Simulation summary

r2SCAN with half a core hole gives an O atom (neighbours Zn at 1.89 Å (which has 3 O), Zn at 1.98 Å (4 O), Zn at 2.00 Å (4 O), Zn at 2.00 Å (4 O)) in amorphous-phase InGaZnO4 (non-defective cell, melt-quench realization 1, spectrum broadened by 1 eV, photon energies calibrated using the experimental ZnO peak) (remark: not checked against measurements; a learned potential made the glass) an O K-edge absorption cross section at the 1st of 2 peaks of 1.04 Mb and an O K-edge XAS peak cross-section (peak 2 of 2) of 0.48 Mb.